First-principles data

formula & case & theory & remark & result \\
\hline
a perfect crystal of fcc Cu & pulled normal to (321) at 0 K with the lateral lattice held and no shear, in its smallest cell, which allows no slip, tension positive & PBEsol & - & normal stress under 18% tensile strain 21.9 GPa; normal stress under 21% tensile strain 22.6 GPa; normal stress under 24% tensile strain 23.1 GPa; normal stress under 27% tensile strain 23.4 GPa; normal stress under 28.5% tensile strain 23.4 GPa; normal stress under 29.25% tensile strain 23.4 GPa \\
(11$\bar{2}$2) symmetric tilt boundary of hcp ruthenium with tilt axis [1$\bar{1}$00] & laterally clamped tension normal to the boundary at 0 K, bicrystal with 44 sites, least width 4.7 Å, boundary spacing 13 Å, 450 eV energy cutoff, clean bicrystal length as gauge length, tension counted positive & RPBE & a rearranged structure's, as it has already given way in part & normal stress under 15% tensile strain 32.7 GPa; normal stress under 18% tensile strain 33.4 GPa; normal stress under 18.75% tensile strain 33.5 GPa \\